Calculated properties

* W (110), bare, reaction MoO2Cl2 → MoOCl2* + O* at a full inhibitor layer of butanethiol (bound by BuSH → C4H9S* + ½ H2; 6.1 per nm²), less one molecule per cell,, 1.48 nm² cell, gas at 10 Pa: transition-state theory on rev-vdW-DF2//r2SCAN+rVV10 (remark: not checked against measurements; from a constrained structure, not a true saddle; the rate leaves out the wait in a deeper state, so may be far too fast; the reference layer relaxed to a lower form; the top may be a constrained point on the way into the layer; with estimated vibrations) log k_b (base 10, backward reaction, s⁻¹) at 400 °C -11.8, log10 of the reaction probability per surface collision at 400 °C -1.9
* bare Cu(110), reaction Ru(EtCp)2 → C14H17Ru* + H* (by C-H scission; Ru(EtCp)2 = bis(ethylcyclopentadienyl)ruthenium) at a full inhibitor layer of (dimethylamino)trimethylsilane (bound by SiMe3(NMe2) → SiC5H14N* + ½ H2; 1.9 per nm²), 1.08 nm² cell, gas at 10 Pa: transition-state theory on r2SCAN+rVV10 (remark: not checked against measurements; assumes that the H is carried off; with estimated vibrations) log10 of the site-normalised net rate (s⁻¹) at 150 °C, parallel reactions not considered -12.3, log10 of the site-normalised net rate (s⁻¹) at 250 °C, parallel reactions not considered -10.1, log10 of the site-normalised net rate (s⁻¹) at 350 °C, parallel reactions not considered -8.6
* TiN(100) (clean surface), reaction [C7H8N]* + Ru(tmm)(CO)3 → [C7H8N]Ru(tmm)(CO)2* + CO (Ru(tmm)(CO)3 = tricarbonyl(trimethylenemethane)ruthenium) at a full inhibitor layer of p-toluidine (bound by toluidine → C7H8N* + ½ H2; 5.6 per nm²), less one molecule per cell,, 1.78 nm² cell: optB88-vdW//r2SCAN+rVV10 (remark: not checked against measurements; from a constrained structure, not a true saddle) E_TS − E(separated reactants) 8.70 eV
* (0001) surface of β-Si3N4 bearing 6.0 chlorine atoms and 6.0 NH groups per square nanometer, reaction N-H* + RuO4 → N-RuO3(OH)*, 1.50 nm² cell, gas at 10 Pa: transition-state theory on rev-vdW-DF2//r2SCAN+rVV10 (remark: this method missed its lab check on sticking probabilities; with estimated vibrations) log10 k_fwd (k_fwd in s⁻¹, adsorbed reactant) at 250 °C -17.3